Formula	Space group	System	Functional	Average Fermi velocity [×10⁵ m/s]
LuZn2	Imma	r2SCAN structure, axes a < b < c	DFT (r2SCAN)	6.43
LuNi2Ge2	I4/mmm	r2SCAN structure	LAK	5.49
L12 ScIr3	Pm-3m	r2SCAN structure	r²SCAN + SOC	4.39
Lu2AlSi2	Immm	r2SCAN structure, axes a < b < c	LAK	6.42
ScAgGe	P-62m	r2SCAN structure	DFT-PBEsol	3.00
LaRe2Si2	Imma	r2SCAN structure, axes a < b < c	DFT (r2SCAN)	4.14
Ag	Fm-3m	r2SCAN structure	DFT (r2SCAN)	15.1
WCoP	Pnma	r2SCAN structure, axes b < a < c	LAK	3.07